Calculated properties

neodymium oxyfluoride (NdOF) [#129] by DFT-r2SCAN -> theoretical band gap 1.76 eV
SrCaHg2Sn2 [P3m1] by DFT-r2SCAN -> C33 51.86 GPa, C44 35.34 GPa, isotropic Poisson ratio (VRH) 0.245, polycrystalline longitudinal sound velocity 3.265 km/s, transverse sound velocity vt of the polycrystalline aggregate 1.897 km/s, θD from the mean sound velocity 206.9 K